Calculated properties

GeS<sub>2</sub> (germanium(IV) sulfide) (Fdd2), germanium-site vanadium (site 1 of 2), 1 in 12 | DSH | computed largest gap near E<sub>F</sub>: 3.534 eV | computed electronic gap between occupied and empty levels: 3.534 eV | net μ<sub>spin</sub> per cell: 1 Bohr magnetons | largest on-site spin moment: 1.116 Bohr magnetons [expt.: undoped GeS2 (amorphous, glass): optical gap 3.2 eV (approximate)]